{"formula": "orthorhombic Mn4Ga4Al3In", "sg": "Imm2", "xc": "DFT-PBEsol", "avg. distance from In to its 10 NNs [Å]": 2.776}
{"formula": "rhombohedral InAl2N3", "sg": "R3", "case": "neutral Al on the In site (Al_In) (site 2 of 2), vs. pure elements, 24 atoms/cell", "xc": "DFT (LDA)", "remark": "doubtful: it includes the strain energy of another functional's geometry", "E_form [eV]": -3.22}